DFT results

elementary step *PH → *H + *P on the Si-terminated (110) surface of Mo3Si by rev-vdW-DF2 => P-H distance in the transition state (breaking bond) 2.20 Å, magnitude of the transition state's imaginary frequency (rigid slab) 426 cm-1, net Bader charge on the adsorbate in the transition state -0.88 e, zero-point correction to the forward barrier -0.06 eV
the reaction PH2* → PH* + H* on Ni/Si-terminated NiSi(111) by rev-vdW-DF2 (remark: the surface itself rearranges) => P-H distance in the transition state (breaking bond) 1.60 Å, magnitude of the transition state's imaginary frequency (rigid slab) 165 cm-1, net Bader charge on the adsorbate in the transition state -0.55 e, zero-point correction to the forward barrier -0.09 eV
*PH2 → *PH + *H on NiSi2(111) (Si-terminated) by rev-vdW-DF2 => P-H distance in the transition state (breaking bond) 1.55 Å, magnitude of the transition state's imaginary frequency (rigid slab) 329 cm-1, net Bader charge on the adsorbate in the transition state -0.26 e, zero-point correction to the forward barrier -0.06 eV